| formula | method | remark | result |
|---|---|---|---|
| Ru(0001) with adsorbed RuO₃ | rev-vdW-DF2 | - | ΔZPVE on adsorption 0.05 eV; total net Bader charge summed over the adsorbate atoms -1.12 e; ΔΦ (after minus before adsorption) at one adsorbate per 1.02 nm² 0.08 eV; maximum harmonic vibrational wavenumber of the adsorbate 715 cm⁻¹ |
| CH3Cl adsorbed on Si-terminated PtSi(011) (axes b < a < c) | rev-vdW-DF2 | - | ΔZPVE on adsorption 0.02 eV; total net Bader charge summed over the adsorbate atoms 0.06 e; ΔΦ (after minus before adsorption) at one adsorbate per 1.58 nm² -0.49 eV; maximum harmonic vibrational wavenumber of the adsorbate 3094 cm⁻¹ |
| SiHI₃–TiSi₂(131) adsorption system (Strukturbericht C54 substrate, Si/Ti termination, Miller indices in the a < b < c setting) | rev-vdW-DF2 | an adsorbate has partly split; some starts fell apart, so it may be short-lived | ΔZPVE on adsorption -0.03 eV; total net Bader charge summed over the adsorbate atoms -0.97 e; ΔΦ (after minus before adsorption) at one adsorbate per 1.11 nm² 0.17 eV; maximum harmonic vibrational wavenumber of the adsorbate 2086 cm⁻¹ |
| O₂ on Si-terminated tetragonal MoSi₂(112) | rev-vdW-DF2 | the surface itself rearranges; some starts fell apart, so it may be short-lived | ΔZPVE on adsorption 0.04 eV; total net Bader charge summed over the adsorbate atoms -1.62 e; ΔΦ (after minus before adsorption) at one adsorbate per 1.24 nm² 0.48 eV; maximum harmonic vibrational wavenumber of the adsorbate 593 cm⁻¹ |
| Al(N(CH₃)₂)3* on Al/Co-terminated CoAl(110) | rev-vdW-DF2 | - | ΔZPVE on adsorption 0 eV; total net Bader charge summed over the adsorbate atoms -0.27 e; ΔΦ (after minus before adsorption) at one adsorbate per 1.6 nm² -0.68 eV; maximum harmonic vibrational wavenumber of the adsorbate 2998 cm⁻¹ |
| CH2CHCHCCH2 adsorbed on Mo(111) | rev-vdW-DF2 | - | ΔZPVE on adsorption -0.07 eV; total net Bader charge summed over the adsorbate atoms -1.43 e; ΔΦ (after minus before adsorption) at one adsorbate per 1.2 nm² -0.36 eV; maximum harmonic vibrational wavenumber of the adsorbate 3056 cm⁻¹ |
| SiH₃N(C(CH₃)(NCH(CH₃)₂))(CH(CH₃)₂)/CoSi₂(111) (Si-terminated) | rev-vdW-DF2 | - | ΔZPVE on adsorption 0.04 eV; total net Bader charge summed over the adsorbate atoms -0.13 e; ΔΦ (after minus before adsorption) at one adsorbate per 1.49 nm² -1.33 eV; maximum harmonic vibrational wavenumber of the adsorbate 3073 cm⁻¹ |
| MoOBr* on Si-terminated Mo₃Si(110) | rev-vdW-DF2 | - | ΔZPVE on adsorption 0.04 eV; total net Bader charge summed over the adsorbate atoms -0.99 e; ΔΦ (after minus before adsorption) at one adsorbate per 1.35 nm² 0.33 eV; maximum harmonic vibrational wavenumber of the adsorbate 520 cm⁻¹ |